DFT results

Compound  Method  Energy from the start [eV]
Si: silicon with 3 Ag and 1 H added, structure bf282e  DFT (r2SCAN)  -2.35